Simulation summary

crystal & system & theory & remark & result \\
\hline
bare Ge(100) in the p(2×2) buckled-dimer reconstruction & Br atom (bonded to Ge of the surface; one of 2 alike) of reacted Br2 (split into 2 × Br (on Ge)), 0.78 nm⁻² coverage & r2SCAN ΔSCF on r2SCAN+rVV10 geometries & its lab check passed, but had no case like this; other products may be lower & E$_B$(Br 3d5/2) (adsorbate-free surface E$_{vac}$ = 0, calibrated to one experimental line) 73.38 eV \\
clean TiN(100) surface & Br atom (bonded to Ti of the surface) of reacted SiBr4 (split into Br3Si (on Ti) and Br (on Ti)), 0.86 nm⁻² coverage & PBEsol ΔSCF on r2SCAN+rVV10 geometries & its lab check passed, but had no case like this; other products may be lower & E$_B$(Br 3d5/2) (E$_F$ = 0, calibrated to one experimental line) 68.31 eV \\
AlN(0001) with 0.75 F per top-layer Al atom & Br atom (bonded to Al of the surface; accepting an H bond from F) of reacted HBr (split into Br (on Al) and H (on F)), 1.00 nm⁻² coverage & HSE06 ΔSCF on r2SCAN+rVV10 geometries & its lab check passed, but had no case like this; the slab has an unscreened polarization field; the slab's own field lowers the top's lines by roughly 0.55 eV against the substrate's; other products may be lower & E$_B$(Br 3d5/2) (adsorbate-free surface E$_{vac}$ = 0, calibrated to one experimental line) 75.88 eV \\
clean Mo(110) & Br atom (bonded to Ti, and to 2 Mo of the surface; one of 2 alike) of intact adsorbed TiBr4, 0.89 nm⁻² coverage & PBEsol ΔSCF on r2SCAN+rVV10 geometries & its lab check passed, but had no case like this; partly dissociated, with a bond stretched by over 18%; at best metastable, as a reacted form is lower & E$_B$(Br 3d5/2) (E$_F$ = 0, calibrated to one experimental line) 69.76 eV \\
hydroxylated ($\bar{1}$11) face of monoclinic-phase HfO$_2$ bearing 2.3 terminal and 2.3 bridging OH groups per square nanometer & Br atom (in Br3Si; bonded to Si) of reacted SiBr4 (split into Br3Si (on Hf and O) and Br (on Hf)), 0.76 nm⁻² coverage & HSE06 ΔSCF on r2SCAN+rVV10 geometries & its lab check passed, but had no case like this; other products may be lower & E$_B$(Br 3d5/2) (adsorbate-free surface E$_{vac}$ = 0, calibrated to one experimental line) 73.90 eV \\